First-principles data

* low-density amorphous form of SiO2, one CH4 molecule, in the ring of 9 Si and 9 O forming one cell's limiting constriction, whose centre lies 2.6 Å from the nearest atom of the undistorted network, shortest contact 2.38 Å for H···O: rev-vdW-DF2 on r²SCAN+rVV10 geometries (remark: not checked against measurements; the glass is a bond-switching model) barrier to permeation (highest point of the easiest path through the glass, relative to the free gas) 0.26 eV, barrier to diffusion (highest point of the easiest path through the glass, relative to the lowest site) 0.54 eV